Simulation summary

1. bare α-Al2O3 (0001) substrate, surface Al atom (bonded to 3 O, and to O of the adsorbate; 0.5 Å above the adsorbate-free surface's top heavy atom) beside intact adsorbed HCHO, θ = 0.73 nm⁻²: r2SCAN+rVV10 shortest bond length Al-O 1.71 Å, longest bond length Al-O 1.88 Å, bond length Al-O (to the adsorbate) 1.75 Å